Simulation summary

## α-cristobalite SiO2 (101) with silanol number α_OH = 4.9 nm⁻² (single silanols), Ge atom (in GeH3O3; bonded to 2 H and O, and to O of the surface) of the adsorbed product of the step O-GeH3* + O3 → O-GeH2(OOOH)* (earlier: Ge2H6 binds at O-H and loses GeH3 as GeH4; GeH3 = germyl), surface coverage 0.61 nm⁻²
r2SCAN ΔSCF on r2SCAN+rVV10 geometries results
remark: its lab check passed, but had no case like this; a 3p hole stands in for the 3d one; the product may have lower forms
BE(Ge 3d5/2) relative to E_vac of the surface prior to adsorption (single-line experimental calibration): 37.65 eV